We ran DFT-HSE06 on the point defect N_i in monoclinic hafnia [P2_1/c, No. 14] (charge 0, spin 1/2, about C1 symmetry, nucleus: O with 1 N at 1.39 Å and 3 Hf at 2.17 to 2.30 Å, 1.39 Å from the atom with the most spin) and found that its ¹⁷O HFC principal value A_ii (lowest in magnitude) is 12.9 MHz, its ¹⁷O HFC principal value A_ii (second largest in magnitude) is 16.9 MHz, its ¹⁷O A-tensor eigenvalue of largest magnitude is -91.1 MHz and its core spin-polarisation contribution to A_iso(¹⁷O) is 28.1 MHz.